Computed values

Hf₂Sb [I4/mmm] was studied in r2SCAN, where its mean Bader basin volume (Hf) equals 18.9 Å³ and its mean Bader basin volume (Sb) equals 27.2 Å³.

ordered Hf₀.₅Zr₀.₅CuSi₂ [P4mm] was studied in r2SCAN, where its mean Bader basin volume (Hf) equals 13.5 Å³, its mean Bader basin volume (Zr) equals 13.8 Å³, its mean Bader basin volume (Cu) equals 12.3 Å³ and its mean Bader basin volume (Si) equals 17.6 Å³.